Simulation summary

r²SCAN+rVV10 predicts that a wurtzite-type ZnO(0001) capacitor with V-terminated VN(111) electrodes at zero bias (8 cation planes thick, rock-salt VN strained to fit the film, single domain, planes counted from the interface that the polarization points away from) (remark: not checked against measurements; an electrode reconstructed; an interface reacted) has an out-of-plane polar cation-anion offset in cation plane 7 of 0.73 Å and an out-of-plane polar cation-anion offset in cation plane 8 of -1.72 Å.

r²SCAN+rVV10 predicts that a wurtzite-type Al0.86B0.14N(0001) capacitor with N-terminated VN(111) electrodes at zero bias (8 cation planes thick, ordered alloy with zigzag chains of the rarer cation, rock-salt VN strained to fit the film, single domain, planes counted from the interface that the polarization points away from) (remark: not checked against measurements; an electrode reconstructed; an interface reacted) has an out-of-plane polar cation-anion offset in cation plane 7 of 0.56 Å and an out-of-plane polar cation-anion offset in cation plane 8 of 0.58 Å.

r²SCAN+rVV10 gives a wurtzite Al0.67Sc0.33N(0001) capacitor with short-circuited Mo(110) electrodes (8 cation planes thick, ordered alloy with zigzag chains of the rarer cation, bcc Mo strained to fit the film, abrupt single-domain model, with 1/3 H added for each outermost cation at its top interface, polarized toward the top interface, planes counted from the interface that the polarization points away from) (remark: not checked against measurements) an out-of-plane polar cation-anion offset in cation plane 7 of 0.51 Å and an out-of-plane polar cation-anion offset in cation plane 8 of 0.55 Å.

r²SCAN+rVV10 predicts that a shorted capacitor of wurtzite Al0.67Sc0.33N (0001) between Ti-ended TiN(111) electrodes (8 cation planes thick, ordered alloy with zigzag chains of the rarer cation, rock-salt TiN strained to fit the film, abrupt single-domain model, with Ta in place of the metal of the electrode's first plane at its top interface, polarized away from the top interface, planes counted from the interface that the polarization points away from) (remark: not checked against measurements; the electrode is strained by up to 5.6%; an electrode reconstructed) has an out-of-plane polar cation-anion offset in cation plane 7 of 0.53 Å and an out-of-plane polar cation-anion offset in cation plane 8 of 0.56 Å.

r²SCAN+rVV10 predicts that a shorted capacitor of tetragonal (P4mm) PbZr0.5Ti0.5O3 (001) between Ru(0001) electrodes (11 cation planes thick, ending in PbO, ordered alloy, hcp Ru strained to fit the film, single domain, planes counted from the interface that the polarization points away from) (remark: not checked against measurements; an interface reacted) has an out-of-plane polar cation-anion offset in cation plane 7 of 0.54 Å, an out-of-plane polar cation-anion offset in cation plane 8 of 0.39 Å, an out-of-plane polar cation-anion offset in cation plane 9 of 0.53 Å, an out-of-plane polar cation-anion offset in cation plane 10 of 0.40 Å and an out-of-plane polar cation-anion offset in cation plane 11 of 0.66 Å.